[LDA] Mo3Se4Te2 (P3m1): calculated smallest direct gap = 0.684 eV
[HSE] Ba3ZnSe4 (R-3c), uniaxial ε_[0001] = +1.6%, ε⊥ = 0: calculated smallest direct gap = 2.786 eV, median photon energy of the optical transitions = 6.484 eV
[HSE] Cd5Hg3S8 (P3m1), (11-20) plane strained biaxially by +0.8%: calculated smallest direct gap = 1.190 eV
[HSE12s] InB4N5 (Imm2): calculated smallest direct gap = 3.661 eV, median photon energy of the optical transitions = 11.69 eV
[DD-r2SCANH] C4H4O2 (P21): calculated smallest direct gap = 7.279 eV
[optB88-vdW] In2Ga4Te3S3 (Cm): calculated smallest direct gap = 0.866 eV
[HSEsol] C10H10Fe (P21/c), pressure: 3 GPa: calculated smallest direct gap = 4.900 eV
[HISS] C6H8N10O10 (P-1), pressure: 3 GPa: calculated smallest direct gap = 3.736 eV
[GGA-PBEsol] AuBSe2 (I-42d): calculated smallest direct gap = 0.601 eV
[GGA-PBEsol] Mg3MoN4 (Pmn21), (010) plane strained biaxially by +0.75%: calculated smallest direct gap = 3.156 eV
[DD-r2SCANH] BaPb2Te3 (P-3m1), (0001) plane strained biaxially by +0.5%: calculated smallest direct gap = 1.831 eV, median photon energy of the optical transitions = 3.453 eV
[DSH] Mg2AgAlTe4 (I-42m), -1.5% (100) biaxial strain, out-of-plane dimension fixed: calculated smallest direct gap = 3.065 eV
[HISS] C2H8NO2P (P21/c): calculated smallest direct gap = 7.987 eV, hole eff. mass (directional harmonic avg.) = 1.810 m₀
[r2SCAN-L] K4Ta3NbO12 (Im-3m): calculated smallest direct gap = 2.160 eV
[GLLB-SC] C6H2F4O2 (P21/c), (010) plane strained biaxially by +3%: calculated smallest direct gap = 5.243 eV
[HSE06@PBE] Rb3SbBr6 (Fm-3m), pressure: 6 GPa: calculated smallest direct gap = 3.383 eV